Compound & Symmetry & Functional & Remark & E$_f$ [eV per atom] \\
\hline
ordered Ag$_2$Si$_{0.5}$Ge$_{0.5}$SeS$_2$ & #8 & AM05 & doubtful: it includes the strain energy of another functional's geometry & -0.23 \\
ordered Hf$_{0.5}$Zr$_{1.5}$PtN & #156 & vdW-DF-cx & doubtful: it includes the strain energy of another functional's geometry & -1.42 \\